Simulation summary

Calculations on monoclinic F₆HPd in C2/m (biaxial ε_∥ = -0.75%, (001) plane) with PBEsol+DMFT yield a maximum PM-phase persistent d-shell moment of 0.582 μ_B and a largest unscreened (instantaneous) d-shell local moment of 1.328 μ_B.
Calculations on rhombohedral In₂MnO₆Sn in R3 (biaxial ε_∥ = +1.5%, (101̄0) plane) with PBEsol+DMFT yield a maximum PM-phase persistent d-shell moment of 4.853 μ_B and a largest unscreened (instantaneous) d-shell local moment of 4.867 μ_B.
With PBEsol+DMFT, we obtain for CrRh4RuAl2 in P4/mmm a maximum PM-phase persistent d-shell moment of 2.518 μ_B and a largest unscreened (instantaneous) d-shell local moment of 2.991 μ_B.
Calculations on trigonal BaF₆Mn₂ in P3̄1m with PBEsol+DMFT yield a maximum PM-phase persistent d-shell moment of 4.921 μ_B and a largest unscreened (instantaneous) d-shell local moment of 4.929 μ_B.